Calculated properties

| crystal | symmetry | system | theory | remark | isotropic ²⁹Si hyperfine parameter A_iso [MHz] | anisotropic ²⁹Si hyperfine constant b (A∥ = a + 2b) [MHz] |
|---|---|---|---|---|---|---|
| quartz (SiO2) | P3_221 | complex formed by an O vacancy and a C atom occupying a Si lattice site, charge +1, spin 1/2, about C1 symmetry, nucleus: Si with 3 O at 1.62 Å, with the most spin | r²SCAN on HSE06 geometries | this charge is never the stable one; the isotropic part lacks core polarization | -1092 | -55.3 |
| diamond cubic Si | Fd-3m | Tc on Si's site, charge +1, spin 1, about Td symmetry, nucleus: Si with 4 Si at 2.35 to 2.37 Å, 3.89 Å from the atom with the most spin, mean of 12 alike | HSE | not fully relaxed; the isotropic part lacks core polarization | -10.1 | -1.27 |
| beta-Si3N4 | P6_3/m | complex formed by a P atom occupying a Si lattice site and an O atom occupying a N lattice site, charge -1, spin 1/2, on the N site with 3 Si at a mean 1.73 Å, about C1 symmetry, nucleus: Si with 4 N at 1.72 to 1.74 Å, 2.58 Å from the atom with the most spin | r²SCAN on HSE06 geometries | this charge is never the stable one; the isotropic part lacks core polarization | -8.36 | -2.27 |
| 4H-SiC | - | complex formed by N at an interstitial site and an As atom occupying a Si lattice site, 4H polytype, charge +1, spin 1/2, on the quasi-cubic site of Si, about C1 symmetry, nucleus: Si with 4 C at 1.80 to 1.88 Å, 1.8 Å from the atom with the most spin | PBEsol on HSE06 geometries | the isotropic part lacks core polarization | 22.5 | 0.66 |